DFT results

Q: What does PBEsol give for Sc6As5Se in C2/m?
A: The average bond length from Sc to its 6 closest atoms is 2.704 angstrom.